DFT results

baddeleyite (ZrO2), F-on-O substitution paired with a Zr vacancy
functional: HSE06
remark: F_O–v_Zr can rearrange into a lower defect; v_Zr can rearrange into a lower defect
association energy (energy cost of separating the pair) for F_O^+ + V_Zr^4- → (F_O-V_Zr)^3-: 1.60 eV

Cu2HgSiTe2Se2 [C2], (110) surface, terminated by a half layer of Hg over Te, from the bulk band edges
functional: r2SCAN+rVV10
CBM depth below vacuum: 4.36 eV

Sr2ScGaS5 [Cmc21], La-on-Sr substitution, site 4a: 0 0.13 0.36
functional: HSE06
remark: further charges may be stable
(+/0) charge transition level above the VBM: 2.88 eV
donor ionization energy (+/0): 0.05 eV

MgZnSe2 [R3m], neutral Mg vacancy, Mg-rich conditions
functional: r2SCAN+rVV10
defect formation energy: 5.35 eV